Computed values

HSE06-D3(BJ) on r2SCAN+rVV10 geometries gives a bilayer of GaSe-type In2SSe (S-In-In-Se from the bottom) in AbbA AbbA stacking (site order: bottom to top, uppercase = anion) (remark: not checked against measurements; sensitive to the layer spacing, which this method didn't relax) a stacking energy relative to AbbA BccB of 131.05 meV per unit cell. HSE06-D3(BJ) on r2SCAN+rVV10 geometries predicts that a parallel-aligned GaSe homobilayer halfway along the AbbA BccB to AbbA CaaC switching pathway (biaxial strain of +2%, stacking sequence read from the bottom up, capital letters denote anions) (remark: not checked against measurements; sensitive to the layer spacing, which this method didn't relax) has a stacking energy relative to AbbA BccB of 22.92 meV per unit cell.